Simulation summary

With ωB97M-V//ωB97X-D3(BJ), we obtain for the gas-phase dissociative electron attachment e⁻ + Pt(CO)2(NMe3) → Pt(CO)2⁻ + NMe3 (remark: not checked against measurements) a thermochemical onset at 0 K of -0.21 eV.
Calculations on the reaction Cu(acac)* → Cu* + acac* on Al/Cu-terminated θ-CuAl2(101) (acac: acetylacetonate) with harmonic transition-state theory on r²SCAN+rVV10//rev-vdW-DF2 (remark: the same calculation in rev-vdW-DF2 missed its lab check on barriers; the surface itself rearranges; no saddle, as the path falls straight to the products) yield a log10(k_1/s⁻¹), forward step, T = 200 °C of 13.0, a log10(k_1/s⁻¹), forward step, T = 300 °C of 13.1, a log10(k_1/s⁻¹), forward step, T = 400 °C of 13.0 and a log₁₀(k_−1/s⁻¹), reverse step, per site with θ = 1 for each reacting adsorbate, T = 300 °C of 11.3.
Calculations on an N atom (in C4H12N2Si; bonded to 2 C and Si, and to Ga of the surface) of reacted SiH(NMe2)3 (split into C4H12N2Si (on Ga and O), H (on Ga) and C2H6N (on Ga)) on bare β-Ga2O3(010) (coverage 0.73 per nm²) with r²SCAN ΔSCF on r²SCAN+rVV10 geometries (remark: its lab check passed, but had no case like this; the surface is metastable, as it has a lower form; other products may be lower) yield a N 1s BE (vs. E_vac of the adsorbate-free surface, one-point calibration to experiment) of 405.60 eV.
Calculations on a defect pair of hafnium-site lanthanum and zirconium-site lanthanum in ordered Hf0.5Zr0.5O2 (Pc, monoclinic) (polar orthorhombic phase, Hf and Zr in alternate (001) planes, charge 0, atom: Hf with 7 O at 2.03 to 2.31 Å, 3.6 Å from the defect) with r²SCAN ΔSCF (remark: such values missed their lab check, which had only other elements; the frozen core may make Hf's shifts 10 to 20% too large) yield a Hf 4f binding energy shift with respect to the pristine bulk of -0.29 eV, an initial-state term of ΔE_B(Hf 4f) (defective minus perfect crystal) of -0.30 eV and a core-hole screening component of the hafnium 4f XPS chemical shift vs. the defect-free crystal of 0.01 eV.
Calculations on gas-phase ligand exchange between AlH(CH3)Cl and SiH4 to form AlH2Cl and SiH3CH3 with r²SCAN-D4//ωB97X-D3(BJ) (remark: not checked against measurements) yield an enthalpy of reaction at 298 K of 10.5 kJ/mol.
With HSE06, we obtain for a defect pair of hafnium-site yttrium and interstitial lithium in baddeleyite-type hafnium(IV) oxide (charge -1, spin 1/2, about C1 symmetry, nucleus: Hf with 7 O at 2.08 to 2.26 Å, 3.21 Å from the atom with the most spin) (remark: this charge is never the stable one) a ∫(ρ↑ − ρ↓) dV over the atom's Voronoi cell of 0.155 electrons, an atomic s spin population ρ_s (PAW sphere) of 0.001 electrons, a p contribution to the site's PAW-sphere spin magnetisation of 0.003 electrons and an atomic d spin population ρ_d (PAW sphere) of 0.125 electrons.
With r2SCAN, we obtain for ZnO (hexagonal, P63mc) with 6.25% As occupancy on the Zn site (2.6×10²¹ cm⁻³) (periodic array of neutral dopants, at the undoped r2SCAN lattice, site symmetry m, no spin-orbit coupling) (remark: not checked against measurements) a height of the Fermi level above the conduction band bottom for rigid-band doping of the pure crystal to the same free-electron density of 1.769 eV and a density of states at the Fermi energy for a rigid-band model of the pristine host with equal electron density of 3.3e+21 per eV per cm³.
With optB88-vdW//rev-vdW-DF2, we obtain for the reaction Ru(EtCp)(dmpd)(g) + 38/3 O3(g) → Ru(s) + 14 CO2(g) + 10 H2O(g) (dmpd: 2,4-dimethylpentadienyl) (remark: this method missed its lab check, putting depositions too far uphill) an electronic energy change of the reaction, ΔE of -95.78 eV, a reaction Gibbs energy at 200 °C with all gaseous species at partial pressures of 1 bar of -102.21 eV, a reaction Gibbs energy at 300 °C with all gaseous species at partial pressures of 1 bar of -103.66 eV and a reaction Gibbs energy at 400 °C with all gaseous species at partial pressures of 1 bar of -105.08 eV.
Calculations on a C atom (bonded to 4 Si at 1.81 to 1.98 Å; 2.8 Å from the defect's centre; 1.3 Å into the 4H-SiC from the interface at the Si face (0001) of 4H-SiC) at interstitial H (charge +1; 1.5 Å into the amorphous SiO2 from the interface at the Si face (0001) of 4H-SiC) in a stack of 4H-SiC substrate with its polar faces covered by nitrided SiO2 with r²SCAN ΔSCF on HSE06 geometries (remark: atoms' shifts narrowly missed their lab check; one small model of the interface; includes a wider rearrangement of the stack; atoms move off their sites) yield a C 1s binding energy shift with respect to the same atom without the defect of 2.36 eV.
Calculations on an ordered monolayer of the thiol C11H25NS (R-SH → RS* + ½ H2, R = 11-aminoundecyl) on Al(111) (clean surface) (4.84 molecules per nm², 1 per cell) with optB88-vdW on rev-vdW-DF2 geometries (remark: not checked against measurements; noisy by about 0.05 eV) yield a surface work function prior to functionalisation of 4.26 eV.
Calculations on cyclo[CH2CH2CH2CH2CH] adsorbed on Al-terminated D023-ZrAl3(110) with RPBE//rev-vdW-DF2 (remark: the same calculation in rev-vdW-DF2 missed its lab check) yield a formation energy relative to CH4(g) and H2(g) of 4.89 eV.
With B2GP-PLYP-D3(BJ)//ωB97X-D3(BJ), we obtain for gaseous AgBr (name: silver monobromide) (remark: this method's mean absolute error is over its lab check's limit) an electron affinity E(optimized neutral) − E(optimized anion) of 1.54 eV.
With HSE06, we obtain for Si_Sn in free-standing puckered monolayer SnS (remark: the same atoms are lower as another defect; such sites, shapes and spins missed their lab check) a spin magnetic moment per supercell, charge state -2 of 0.0 μ_B, a separation between the Si atom and its closest neighbour, S, for q = -2 of 2.12 Å and a q_Bader(Si), charge state -2 of 1.69 e.
Calculations on the etch step I(g) → I (on its neighbour Ge), with the surface's Ge-Ge (the named bond) parted, which frees GeI3 (the first reaction of I• near the Ge-Ge back bond of (*Ge)GeI3) on Ge(111) with every top Ge atom bearing a single H (1.25 nm² cell) with transition-state theory on rev-vdW-DF2//r²SCAN+rVV10 (remark: r2SCAN+rVV10 missed its lab check on barriers; a barrierless path may exist; a lower path may exist; another bond may react more easily; semilocal DFT tends to lower or remove radicals' barriers) yield a log10 of the first-order rate constant in s⁻¹ for reaction of the adsorbed reactant at 25 °C of 4.2, a log10 of the first-order rate constant in s⁻¹ for reaction of the adsorbed reactant at 250 °C of 7.8 and a log10 of the first-order rate constant in s⁻¹ for reaction of the adsorbed reactant at 600 °C of 9.7.
Calculations on a substrate-free ZrO2 film 6 cation layers thick, cut parallel to the (101) plane of the tetragonal P42/nmc crystal (indexed on a 3.6 × 3.6 × 5.2 Å cell, bare, doped with 1 Mg for Zr and 1 O vacancy per 45 Å² cell, dopants in the middle layers) with PBEsol on r²SCAN+rVV10 geometries (remark: not checked against measurements; the doped film is only metastable; includes a rearrangement of a face) yield a ΔE_sol for host + rock-salt MgO → Mg-doped host + monoclinic ZrO2 of 1.118 eV per Mg and a doping-induced change in vacuum-level offset (absolute value) of 0.31 eV.
Calculations on an In atom (bonded to 5 O at 2.08 to 2.24 Å) in In-Zn-O in the amorphous phase (In:Zn at. ratio 1:3) (defect-free, quenched sample 5) with LAK on r²SCAN geometries (remark: such values missed their lab check, which had only other elements; a learned potential made the glass; the sign means little, as η is near 1) yield a ¹¹⁵In NMR quadrupolar coupling parameter C_Q of -133 MHz.